DFT results

| Compound | System | Theory | Remark | non-dissociative adsorption energy (negative if bound) [eV] |
|---|---|---|---|---|
| methylated amorphous SiO2 (a model of SiOCH), with 2.8 Si-CH3 and 1.4 OH per nm² | bis(acetylacetonato)dicarbonylruthenium adsorbed on a full inhibitor layer of (dimethylamino)trimethylsilane (bound by SiMe3(NMe2) + H* → SiC3H9* + C2H7N; 0.7 per nm²), 1.45 nm² cell | ωB97M-V//r2SCAN+rVV10 | not checked against measurements; one patch of a glass that a learned potential made; the slab may have a lower form | -1.05 |
| amorphous Al2O3 surface with an OH density of 7.2 nm⁻² | Mo(C6H6)2 adsorbed on a full inhibitor layer of aniline (bound by aniline + OH* → C6H6N* + H2O; 4.5 per nm²), 1.11 nm² cell | r2SCAN+rVV10 | not checked against measurements; a structure isn't fully relaxed; one patch of a glass that a learned potential made; the slab has a lower form | -0.59 |
| Si(100)-(2×1):Cl with one Cl per dimer atom | methylsilane adsorbed, 1.18 nm² cell | r2SCAN+rVV10 | not checked against measurements | -0.20 |
| amorphous TiO2 with 4.1 OH per nm² | dimethylbis(methylcyclopentadienyl)hafnium adsorbed, 1.46 nm² cell | r2SCAN+rVV10 | not checked against measurements; one patch of a glass that a learned potential made | -1.21 |
| bare (110) face of tungsten | tetrakis(dimethylamido)molybdenum adsorbed on a full inhibitor layer of (dimethylamino)trimethylsilane (bound by SiMe3(NMe2) → SiC5H14N* + ½ H2; 2.0 per nm²), less one molecule per cell,, 1.48 nm² cell | rev-vdW-DF2//r2SCAN+rVV10 | not checked against measurements | -2.59 |
| bare TiN(100) | MoOCl4 adsorbed on a full inhibitor layer of butanethiol (bound by BuSH → C4H9S* + ½ H2; 5.6 per nm²), less one molecule per cell,, 1.78 nm² cell | rev-vdW-DF2//r2SCAN+rVV10 | not checked against measurements; it binds more strongly between the inhibitors; the adsorbed precursor is ionized, so this holds only at about one per cell; the reference layer relaxed to a lower form | -1.08 |
| amorphous Si3N4 with 4.3 NH2 and 4.3 NH per nm² | RuO4 adsorbed on a full inhibitor layer of pivalic acid (bound by tBuCOOH + NH2* → C5H9O2* + NH3; 3.4 per nm²), less one molecule per cell,, 1.16 nm² cell | optB88-vdW//r2SCAN+rVV10 | not checked against measurements; one patch of a glass that a learned potential made; the slab has a lower form | -0.82 |
| bare (0001) face of ruthenium | (cyclopentadienyl)tris(dimethylamido)hafnium adsorbed on a full inhibitor layer of isopropanol (bound by iPrOH → C3H7O* + ½ H2; 3.8 per nm²), 1.57 nm² cell | optB88-vdW//r2SCAN+rVV10 | not checked against measurements | -0.82 |
| bare Co(0001) | tetrakis(dimethylamido)hafnium adsorbed on a full inhibitor layer of aniline (bound by aniline → C6H6N* + ½ H2; 2.0 per nm²), less one molecule per cell,, 1.47 nm² cell | r2SCAN+rVV10 | not checked against measurements; it binds more strongly between the inhibitors | -1.25 |
| amorphous Ta2O5 surface with an OH density of 4.7 nm⁻² | MoO2Cl2 adsorbed on a full inhibitor layer of butanethiol (bound by BuSH + OH* → C4H9S* + H2O; 3.1 per nm²), 1.27 nm² cell | r2SCAN+rVV10 | not checked against measurements; includes a rearrangement of the surface; one patch of a glass that a learned potential made; the slab has a lower form | -0.99 |
| Cu2O(100) with 5.6 bridging OH per nm² (a model of copper's native oxide) | tetrakis(dimethylamido)titanium adsorbed, 1.43 nm² cell | r2SCAN+rVV10 | not checked against measurements | -1.15 |
| bare cubic TaN(100), distorted | MoF6 adsorbed, 1.54 nm² cell | rev-vdW-DF2//r2SCAN+rVV10 | not checked against measurements; a structure isn't fully relaxed; its electronic state is in doubt; the ideal slab's distortion is peculiar to this cell | -4.92 |
| hydroxylated monoclinic ZrO2(-111) with 4.5 bridging OH nm⁻² | Mo(CO)6 adsorbed, 1.33 nm² cell | HSE06-D3(BJ)//r2SCAN+rVV10 | not checked against measurements | -0.83 |
| clean (001) surface of C54-TiSi2 | tetrakis(dimethylamido)hafnium adsorbed on a full inhibitor layer of butanal (bound by butanal → C4H7O* + H*; 3.8 per nm²), 1.57 nm² cell | r2SCAN+rVV10 | not checked against measurements; the inhibitors move aside, over an unknown barrier; the slab has a lower form | -0.99 |
| bare (110) face of molybdenum | HfCl4 adsorbed on a full inhibitor layer of ethanol (bound by EtOH → C2H5O* + ½ H2; 5.9 per nm²), less one molecule per cell,, 1.54 nm² cell | r2SCAN+rVV10 | not checked against measurements; it binds more strongly between the inhibitors; its electronic state is in doubt; the reference layer relaxed to a lower form | -0.36 |
| amorphous HfO2 surface with an OH density of 6.7 nm⁻² | dimethylbis(methylcyclopentadienyl)hafnium adsorbed on a full inhibitor layer of butanethiol (bound by BuSH + OH* → C4H9S* + H2O; 3.3 per nm²), less one molecule per cell,, 1.19 nm² cell | optB88-vdW//r2SCAN+rVV10 | not checked against measurements; one patch of a glass that a learned potential made | -1.17 |
| model native oxide of Mo: a-MoO3, 4.1 OH nm⁻² | MoO2Cl2 adsorbed on a full inhibitor layer of 3-hexyne (bound by hexyne + H* → C6H11*; 2.7 per nm²), 1.46 nm² cell | rev-vdW-DF2//r2SCAN+rVV10 | not checked against measurements; one patch of a glass that a learned potential made | -0.57 |
| bare (111) face of copper | tetrakis(dimethylamido)hafnium adsorbed on a full inhibitor layer of methanethiol (bound by MeSH → CH3S* + ½ H2; 6.1 per nm²), less one molecule per cell,, 1.48 nm² cell | rev-vdW-DF2//r2SCAN+rVV10 | not checked against measurements; the inhibitors move aside, over an unknown barrier | -0.33 |